HISS run on InAl5PAs5 (P3m1) finished: calculated widest gap near the Fermi level = 1.990 eV, calculated gap between filled and empty levels = 1.990 eV
DFT-PBEsol run on monoclinic ordered Al0.6In0.4As0.4Sb0.6 (#8) finished: energy of formation = -0.2 eV per atom
rMS-RPBEl run on cubic B6Co4O13 (#217), substitutional copper on the cobalt site, substituted fraction x = 1/8 (remark: not the ground state) finished: net spin moment of the cell = 22 μB, largest spin moment on one atom = 2.688 μB
DFT (LDA) run on tetragonal CaN2Si(110) (#122), 3.7 Å slab (remark: doubtful: it includes the strain energy of another functional's geometry) finished: surface energy = 1.9 J/m²
r2SCAN+D3(BJ)-ATM+SOC run on trigonal Ag2Cu (#156), substitutional platinum on the silver site (site 6 of 6), substituted fraction x = 1/24 finished: density of states within about 0.4 eV of the Fermi level = 0.265 states/eV per atom
PET-OMat-S (machine-learned potential) run on LaScIn (P4/nmm), Sn substituting for In, 1 in 8 finished: substitution energy = -0.9 eV
DFT (r2SCAN) run on Ge4Ir2Ni, (001)-cut slab, ≈11-Å-thick layer with the outermost Ir substituted by Co, indices in the ordered crystal's lattice basis finished: density of states within about 0.2 eV of the Fermi level = 0.519 states/eV per atom
HSE12s run on rock-salt InSe (Fm-3m), (001) surface, 14.5 Å film (remark: doubtful: it includes the strain energy of another functional's geometry) finished: surface energy = 0.2 J/m²